Simulation summary

At the PET-OMat-S (machine-learned potential) level, Ti substituting for Ta in TaCoSi (space group Pnma) (1 in 8) shows a substitution energy of -0.37 eV.

According to DFT (PBEsol), bismuth incorporated on the tin sublattice (Bi_Sn) (site 1 of 3) in Sn3Si5 (space group No. 6) (substituted fraction x = 1/12) has a substitution energy of 0.98 eV.

At the DFT (PBEsol) level, In substituting for Al in Zr3AlC2 MAX phase (space group P63/mmc) (1 in 6) shows a substitution energy of -0.27 eV.

According to DFT (PBEsol), P substituting for O in Cu6InO8 (space group I4/mmm) (1 in 16) has a substitution energy of 2.95 eV.

According to r2SCAN meta-GGA, cadmium incorporated on the gallium sublattice (Cd_Ga) in Y2Zn4GaAl3 (space group No. 115) (substituted fraction x = 1/4) has a substitution energy of 0.46 eV.

At the PET-OMat-S (machine-learned potential) level, In substituting for Cu in chalcopyrite CuBSe2 (space group I-42d) (1 in 10) shows a substitution energy of 2.18 eV.

According to HSE06 hybrid DFT, indium incorporated on the zinc sublattice (In_Zn) in Zn2SbNi3O8 (space group No. 166) (substituted fraction x = 1/4) (remark: not the ground state; doubtful: it includes the strain energy of another functional's geometry) has a substitution energy of -0.87 eV.

According to mBEEF, tungsten incorporated on the niobium sublattice (W_Nb) in rock-salt niobium carbide (substituted fraction x = 1/16) (remark: doubtful) has a substitution energy of 1.71 eV.